According to r²SCAN, an O atom (neighbours Zn at 1.95 Å (which has 4 O), Zn at 1.97 Å (4 O), In at 2.17 Å (5 O), In at 2.48 Å (6 O)) in amorphous In-Zn oxide (In:Zn = 1:2) (defect-free, quenched sample 6) (remark: not checked against measurements; a learned potential made the glass) has an O 1s binding energy shift without final-state effects, relative to the O average in the defect-free film of -0.25 eV.
According to DD-r2SCAN, Ge on Hf's site in HfSiO4 (I41/amd) (net spin 1 μB at charge -1 and 0 μB at charge -2) (remark: one charge is never the lowest (negative U); such values missed their lab check) has a vertical PL energy, conduction band electron captured by the defect at q = -1 of 2.16 eV, a vertical optical ionization energy, electron to the conduction band, initial charge state -2 of 5.33 eV, an Eem for hole capture at q = -2 (vertical, if radiative) of 3.25 eV and a vertical photoionization energy for hole emission from charge state -1 of 6.42 eV.
At the RPBE//rev-vdW-DF2 level, the reaction Ir(MeCp)* + O* → Ir(cyclo[C(CH2)CHCHCHCH])* + OH* on Ir(100) (remark: this method puts whole depositions too far uphill; an adsorbate's ring lies on the surface, and has nearly left its metal) shows a reaction energy at infinite separation of the adsorbed species of 0.21 eV.
At the r2SCAN-D4//ωB97X-D3(BJ) level, the pre-reaction complex for the gas-phase abstraction reaction Al(C₂H₅)₃ + Cl → Al(C₂H₄)(C₂H₅)₂ + HCl (multiplicity = 2) (remark: not checked against measurements) shows an enthalpy minus the summed enthalpies of the isolated reactants, all at 298 K of -266.0 kJ mol⁻¹.
According to HSE06 ΔSCF on r2SCAN+rVV10 geometries, a Ta atom (bonded to 5 Br, and to O of the surface) of intact adsorbed TaBr5 on (101) surface of α-cristobalite SiO₂ with a single-silanol density of 4.9 nm⁻² (adsorbate coverage of 0.61 per nm²) (remark: its lab check passed, but had no case like this; its calibration, in a metal, may not carry over; less sure for a transition metal in a compound) has a Ta 4f7/2 binding energy (referenced to the vacuum level of the adsorbate-free surface, calibrated to one measured line) of 32.34 eV.
According to LAK on r2SCAN geometries, an O atom (bonded to 2 Ga and 1 Zn; 2.81 Å from the defect) at an O vacancy with one H 3.9 Å away (charge -1; as H on metal; the missing O was bonded to 2 Ga and 1 Zn; the metals nearest to the vacant site are Zn at 1.2 Å, Ga at 1.8 Å, Ga at 2.2 Å, Zn at 3.1 Å and Zn at 3.6 Å) in amorphous In-Ga-Zn-O (In:Ga:Zn = 1:3:2) (remark: such values missed their lab check; a learned potential made the glass; metals trap two of the electrons, and in HSE06 such forms are almost never as stable as charge +1; includes a lasting rearrangement of the glass) has a ¹⁷O quadrupole coupling constant (C_Q) of 5.62 MHz.
According to rev-vdW-DF2, an AbC AbC parallel bilayer of CdI₂-structured ZnBr₂ (stacking written from the bottom layer up, anion sites capitalized) (remark: not checked against measurements) has a valence band edge referenced to the upper vacuum level of -7.122 eV and a conduction-band minimum (CBM) measured from the upper-surface vacuum level of -3.894 eV.
According to r2SCAN on HSE06 geometries, S on O's site in HfZrO4 (Pc) (polar orthorhombic phase, Hf and Zr in alternate (001) planes, charge +3, spin 1/2, on the O site with 2 Hf and 1 Zr at a mean 2.11 Å, about C1 symmetry, nucleus: O with 2 Hf at 2.01 to 2.14 Å and 2 Zr at 2.23 to 2.33 Å, 4.15 Å from the atom with the most spin) (remark: this charge is never the stable one) has an e²qQ/h for ¹⁷O of -1.46 MHz and a local spin population from Voronoi analysis of 0.020 electrons.
At the HSE06-D3(BJ)//r2SCAN+rVV10 level, the etch step *Ga + *AsH2 + HBr(g) → *Ga-Br + AsH3(g) (HBr turning AsH2 into AsH3; once the site has reacted with 2 HBr) on bare GaAs(110) (1.35 nm² cell) (remark: not checked against measurements; a better way to the gas may need less) shows a desorption energy of the gas-phase product of 1.22 eV.
At the HSE06 on r2SCAN geometries level, an O atom (bonded to 3 In and 1 Ga; 3.33 Å from the defect) at an O vacancy holding two H (charge +2; as one H on metal and a hydroxyl; the missing O was bonded to 3 In and 1 Ga; nearest metals In at 2.0 Å, In at 2.2 Å, Ga at 2.4 Å, In at 2.8 Å and In at 3.8 Å) in a-InGaO (In:Ga = 1:1) (remark: such values missed their lab check; a learned potential made the glass) shows a ¹⁷O quadrupole coupling constant (C_Q) of -2.53 MHz.
According to LAK on r2SCAN geometries, an H atom (neighbours Zn at 1.69 Å (which has 4 O), Ga at 1.74 Å (4 O); nearest O at 2.45 and 2.46 Å) at interstitial H (charge -1; as H on metal; nearest metals Zn at 1.7 Å, Ga at 1.7 Å, Zn at 2.5 Å, Zn at 2.9 Å and Zn at 3.1 Å) in amorphous In-Ga-Zn-O (In:Ga:Zn = 1:3:6) (remark: such values missed their lab check, which had only other elements; a learned potential made the glass; usually not the lowest form at this charge; the sign means little, as η is near 1) has a ²H NMR quadrupolar coupling parameter C_Q of -0.045 MHz and an asymmetry parameter η of the electric field gradient tensor of 0.94.
At the HSE06 level, the K interstitial in bixbyite Sc₂O₃ (remark: the carriers may be the host's own; a lower state may be missing; this method missed its lab check on levels) shows an emission bandwidth at 300 K for hole capture by a center of charge 0 of 0.70 eV.
According to B3LYP-D4/C-PCM, the reaction SiF₃-OZr(OH)₃ + H₃PO₄ (aqueous Si–O cleavage, Zr silicate cluster model) (with 3 extra explicit water molecules and 1 M etchant, via an associative route) (remark: this method missed its lab check; rough, as its top isn't a saddle; the metal has fewer neighbors than in many solids, so may react far more easily than its film; the metal may hold too few waters; forms with a further bridge, which can be much lower, were left out) has a Gibbs free energy increase at 25 °C between the two points that define the ωB97M-V barrier of 64.7 kJ mol⁻¹.
At the LDA level, rock salt Al0.67Sc0.33N with As on 2.08% of the anion sites (stress-free, one quasi-random Al32Sc16N47As cell) (remark: not checked against measurements) shows a unit-cell parameter a of 4.207 Å.
At the RPBE//rev-vdW-DF2 level, the reaction PtO(MeCp)* → Pt(MeCp)* + O* on Pt(111) (remark: this method puts whole depositions too far uphill; an adsorbate's ring lies on the surface, and has nearly left its metal) shows a reaction energy at infinite separation of the adsorbed species of -1.09 eV.
According to r2SCAN+rVV10, perovskite SrTiO3 with 6 Ca for Sr and 6 Zr for Ti in 8 formula units (one quasi-random cell, stress-free, space group P1) (remark: not checked against measurements) has a mean strontium–ligand distance of 2.584 Å, a minimum bond length around Sr of 2.410 Å, a Sr effective coordination number of 7.2, a maximum strontium offset with respect to its site in the ideal structure of 0.18 Å, a mean calcium–ligand distance of 2.470 Å and a minimum bond length around Ca of 2.320 Å.
According to r2SCAN+rVV10, a C atom (bonded to 2 H, N and C; one of 2 alike) of intact adsorbed SiH3(NEt2) on H/Ru(0001) (1 ML, fcc hollow) (adsorbate coverage of 0.99 per nm²) has a C-H bond distance of 1.09 Å, a C-N bond distance of 1.47 Å, a C–C bond length of 1.52 Å and a vertical distance above the highest heavy atom of the adsorbate-free surface of 3.5 Å.
According to HSE06, near-interfacial V_O in an amorphous ZrO₂/Al₂O₃ bilayer, both layers amorphous (4.1 Å from interface 1 in a-Al₂O₃, coordinated by 3 Al) (remark: one site in one model) has a total spin moment in charge state +1 of 1 Bohr magnetons, a nearest Al–Al spacing across the vacancy for q = +1 of 2.64 Å and a highest Hirshfeld atomic spin density, on Al, q = +1 of 0.30 Bohr magnetons.
At the harmonic transition-state theory on rev-vdW-DF2 level, adsorbed HCN → adsorbed CH + adsorbed N on θ-CuAl₂(101) with Al/Cu termination (remark: this method missed its lab check on barriers; the surface itself rearranges) shows a log₁₀ of the forward rate constant kf (s⁻¹) at 200 °C of 3.5, a log₁₀ of the forward rate constant kf (s⁻¹) at 300 °C of 5.2, a log₁₀ of the forward rate constant kf (s⁻¹) at 400 °C of 6.4, a log₁₀(k_−1/s⁻¹), reverse step, per site with θ = 1 for each reacting adsorbate, T = 300 °C of 0.5 and a log10 of the probability of reaction per surface impingement from the gas at 300 °C of 0.0.
At the HSE06 on r2SCAN geometries level, an O atom (of a hydroxyl; neighbours Ga at 1.86 Å (which has 4 O), Ga at 1.97 Å (5 O); H at 0.968 Å; 0.97 Å from the defect) at interstitial H (charge -1; as a hydroxyl; nearest metals Ga at 2.4 Å, Ga at 2.4 Å, Ga at 2.9 Å, Ga at 3.3 Å and Ga at 3.4 Å) in Ga₂O₃ in the amorphous state (remark: such values missed their lab check; a learned potential made the glass; metals trap two of the electrons; includes a lasting rearrangement of the glass) shows a ¹⁷O quadrupole coupling constant (C_Q) of 7.46 MHz and an asymmetry parameter η of the electric field gradient tensor of 0.73.
According to LAK ΔSCF on r2SCAN geometries, a Ga atom (neighbours O at 1.78, 1.82 and 1.88 Å; H at 1.67 Å; nearest metal Ga at 2.93 Å; 1.67 Å from the defect) at an O vacancy holding one H (charge +1; as H on metal; the missing O was bonded to 2 Ga; nearest metals Ga at 1.8 Å, Ga at 2.0 Å, Ga at 2.7 Å, In at 3.3 Å and In at 3.6 Å) in amorphous In-Ga oxide (In:Ga = 1:2) (remark: not checked against measurements; a learned potential made the glass; without the cell's charged background, about 0.2 eV higher per unit of positive charge) has a Ga 2p XPS binding energy shift vs. the mean over Ga atoms in the defect-free film of 0.44 eV.
At the r2SCAN-D4//ωB97X-D3(BJ) level, the reactant complex of the gas-phase reaction Hf(CH3O)(MeCp)2(CH3) + HOSiH2OSiH2OH → Hf(OSiH2OSiH2OH)(MeCp)2(CH3) + CH3OH (singlet; path: proton relay through the neighboring OH; second reactant: a molecular model of a pair of neighbouring silanols; surface modeled: silica) (remark: not checked against measurements) shows an enthalpy minus the summed enthalpies of the isolated reactants, all at 298 K of -57.7 kJ mol⁻¹.
According to HSE06 (partly with r2SCAN force constants) + T-matrix and Boltzmann transport, a P-for-O substitution in GaInZnO₄ (R3m) (ordered cell, site: O (nearest neighbors 3 Ga, 1 Zn), charge state: -1, defect conc.: 1e20 cm^-3, carrier scattering excluded) (remark: the same calculation in r2SCAN missed its lab check on dopants that give free carriers; the real, disordered material conducts heat much less well) has an average phonon-defect scattering rate at 1.5 THz due to the mass difference only of 0.022 ns⁻¹.
According to DD-PBE0 on HSE06 geometries, Mg on Al's site next to Mg on Al's site in wurtzite AlN (P63mc) (charge +1, spin 3/2, about C1 symmetry, nucleus: N with 3 Al at 1.90 to 1.94 Å and 1 Mg at 2.13 Å, 3.46 Å from the atom with the most spin) has an isotropic ¹⁴N hfcc of 5.01 MHz, a ¹⁴N dipolar HFCC A_dip (A∥ = A_iso + 2A_dip) of 10.3 MHz, a CQ(¹⁴N) of 5.19 MHz and a local spin population from Voronoi analysis of 0.649 electrons.